amorphous SnO<sub>2</sub> containing an H_i defect, 156-atom sample no. 4 by DD-PBE0 + transition-state theory with r2SCAN prefactors (remark: a learned potential made the glass; the activation energy is too high, to judge by measurements on In-Ga-Zn oxides) → activation energy for defect diffusion (charge +1, 100–400 °C) 1.20 eV, Arrhenius pre-exponential of the diffusivity as log10(D<sub>0</sub> in cm²/s), q = +1, T = 100–400 °C -1.9
hydroxylated wurtzite ZnO (10-10) with terminal OH, bridging OH and H<sub>2</sub>O densities of 3.0, 3.0 and 3.0 nm⁻² respectively, reaction O-H* + Ti(OiPr)4 → O-Ti(OiPr)3* + iPrOH (first ligand exchange), 1.34 nm² cell by r2SCAN+rVV10 (remark: crowded by its periodic images) → zero-point vibrational contribution to the activation energy out of the adsorbed precursor state -0.08 eV, change in the transition-state energy on including ZPE, versus separated reactants -0.06 eV
reactant complex of the gas-phase abstraction Ni(tmeda)Cl2 + NH2 → Ni(CH3N(CH3)CH2CHN(CH3)CH3)Cl2 + NH3, doublet; tmeda: tetramethylethylenediamine by PBE0-D3(BJ)//ωB97X-D3(BJ) (remark: not checked against measurements; spin-contaminated) → enthalpy minus the summed enthalpies of the isolated reactants, all at 298 K -44.8 kJ/mol
gaseous MoF5(NHMe), name: pentafluoro(methylamido)molybdenum by G0W0@ωB97X-D3(BJ)//ωB97X-D3(BJ) (remark: not checked against measurements) → binding energy of occupied level 19, counted from the highest, with levels of like energy grouped 35.8 eV, binding energy of occupied level 20, counted from the highest, with levels of like energy grouped 36.3 eV, binding energy of occupied level 21, counted from the highest, with levels of like energy grouped 37.1 eV
Pca2₁ ZrO<sub>2</sub> with Mg on 6.25% and Mo on 6.25% of the cation sites, stress-free, one quasi-random Zr28Mg2Mo2O64 cell, uniform polarization reversal with the polar and spacer layers swapping roles by r2SCAN+rVV10 (remark: not checked against measurements; the band's highest image may be no saddle; another path to the same state is lower) → polarisation switching barrier 73.0 meV per formula unit
As1 Ga1, Os replacing Ga, charge 0, spin 1/2, about C3v symmetry, nucleus: As with 4 Ga at 2.45 to 2.46 Å, 6.24 Å from the atom with the most spin, mean of 3 alike by PBEsol on HSE06 geometries (remark: sensitive to the k-mesh) → ⁷⁵As nuclear quadrupole coupling constant 8.15 MHz, atomic spin population (Voronoi partitioning) 0.020 electrons
gaseous MoCl3(OiPr), name: trichloro(isopropoxo)molybdenum by binary-encounter-Bethe (BEB) theory on G0W0 levels//ωB97X-D3(BJ) (remark: not checked against measurements) → total cross section for ionization by electron impact at 10 eV 0.200 Å², total cross section for ionization by electron impact at 12 eV 0.650 Å², total cross section for ionization by electron impact at 15 eV 3.45 Å², total cross section for ionization by electron impact at 20 eV 9.33 Å², total cross section for ionization by electron impact at 30 eV 17.4 Å², total cross section for ionization by electron impact at 50 eV 23.9 Å²
hafnon (HfSiO<sub>4</sub>), pair made of Y replacing Hf and Si on the Hf site, charge -1, atom: Y with 8 O at 2.17 to 2.49 Å, part of the defect by r2SCAN ΔSCF (remark: such values missed their lab check, which had only other elements) → ΔE<sub>B</sub>(Y 3d) relative to Y_Hf (q = -1) 0.13 eV, initial-state component of the Y 3d XPS chemical shift, referenced to yttrium substituting for hafnium in the -1 charge state 0.14 eV, final-state screening term in ΔE<sub>B</sub>(Y 3d) relative to Y_Hf(q = -1) -0.01 eV